First-principles data

NaO3 in P21, pressurized to 10 GPa
functional: DFT-PBEsol
remark: doubtful: the cells may differ in a second way, such as a distortion that only some of them made, so their differences needn't come from the stated change
frequency of the lowest Γ-point optical mode (negative values denote imaginary frequencies): 121.0 cm⁻¹

GeIn2Ni3 in P6/mmm, at the lattice parameters of Ni3In2Sn
functional: DFT-HSE06
frequency of the lowest Γ-point optical mode (negative values denote imaginary frequencies): 12.55 cm⁻¹

HfS2 in Pbca
functional: DFT-r2SCAN
frequency of the lowest Γ-point optical mode (negative values denote imaginary frequencies): 55.60 cm⁻¹

Ge4Hf3Sb4Zr in I4mm, pressurized to 1 GPa
functional: DFT-r2SCAN
frequency of the lowest Γ-point optical mode (negative values denote imaginary frequencies): 89.09 cm⁻¹

As2BaO11Ta2 in R-3m, (11-20)-plane biaxial strain: -1.2%
functional: DFT-r2SCAN
frequency of the lowest Γ-point optical mode (negative values denote imaginary frequencies): -91.97 cm⁻¹
average high-frequency dielectric constant: 3.623
orientationally averaged refractive index in the long-wavelength limit: 1.903

In5Pd2Sr in C2/m, at the lattice parameters of SrCu2In5
functional: MACE-MPA-0 (machine-learned potential)
frequency of the lowest Γ-point optical mode (negative values denote imaginary frequencies): 50.24 cm⁻¹

Au2NiZn3 in P4/mmm
functional: SevenNet-0 (machine-learned potential)
frequency of the lowest Γ-point optical mode (negative values denote imaginary frequencies): 27.10 cm⁻¹

ordered MoGe0.5Si1.5 in Amm2
functional: DFT-r2SCAN
frequency of the lowest Γ-point optical mode (negative values denote imaginary frequencies): 182.2 cm⁻¹

In5As4Sb in R3m, on the lattice of In5P4Sb
functional: DFT-r2SCAN
frequency of the lowest Γ-point optical mode (negative values denote imaginary frequencies): 24.25 cm⁻¹

BeCdS4Zn2 in P3m1
functional: DFT-PBEsol
frequency of the lowest Γ-point optical mode (negative values denote imaginary frequencies): 43.18 cm⁻¹
average high-frequency dielectric constant: 5.966
orientationally averaged refractive index in the long-wavelength limit: 2.442
birefringence Δn (ne − no): 0.087

Br6Cs2IrLi in P-3m1
functional: PET-OMat-S (machine-learned potential)
frequency of the lowest Γ-point optical mode (negative values denote imaginary frequencies): 33.65 cm⁻¹

Pd3Pt2 in I4/mmm, +1.5% biaxial strain in (110), no Poisson relaxation
functional: DFT-r2SCAN
frequency of the lowest Γ-point optical mode (negative values denote imaginary frequencies): 55.91 cm⁻¹